Q: What does r²SCAN+rVV10 give for the reaction Si-C + HCl → Si-Cl + H-C of one molecule with one Si-C bond in Si42C10O64 model of amorphous silicon oxycarbide containing 9 at.% carbon and no hydrogen (at one 1.89 Å bond picked as typical, with the attacked Si bonded to 2 O and 2 C, and the leaving C to 4 Si at angles of 84°, 103° and 112° to the bond, at the transition state) (remark: the glass is a bond-switching model; other bonds change too)?
A: The distance of the departing carbon atom from the attacked silicon atom is 2.17 Å, the distance between the attacked Si and the Cl of the molecule is 2.40 Å, the internuclear distance r from the transferred H to the Cl of the attacking molecule is 1.72 Å and the distance between the leaving-group carbon and the transferring hydrogen is 1.18 Å.